| crystal | symmetry | system | method | remark | result |
|---|---|---|---|---|---|
| gaseous MoOCl4⁻ | - | doublet, anion of: tetrachlorooxomolybdenum | ωB97X-D3(BJ) | - | zero-point energy 0.233 eV; lowest vibrational frequency in the harmonic approximation 41 cm-1; highest normal-mode frequency (harmonic) 1117 cm-1 |
| 4H-silicon carbide | P63mc, No. 186 | C-site Er, Wyckoff 2a site, 4-fold coordinated by Si, mean neighbour distance 1.89 Å | hybrid DFT (HSE06) | a further charge may be stable; a charge may not be stable; not checked against measurements | highest stable defect charge state 5 e |
| CH3C(CH)OH/Mo(110) adsorption system | - | - | rev-vdW-DF2 | - | intra-adsorbate O–H bond length 0.98 Å |
| Cl/Ge(100), coverage 6.3 Cl nm⁻², adsorbed on the clean p(2×2) buckled-dimer reconstruction | - | lateral cell area of 1.28 nm² | r²SCAN+rVV10 | - | q_Ge from Bader analysis before modification, averaged over surface Ge that will bond to 1 added Cl 0.07 e; mean Bader charge of surface Ge bonded to 1 added Cl, after modification 0.52 e; average backbond length to Ge before the modification for surface Ge bound to 1 of the added Cl (intact backbonds only) 2.500 Å; mean Ge–Ge back-bond length after modification, intact back bonds of surface Ge bonded to 1 added Cl 2.472 Å |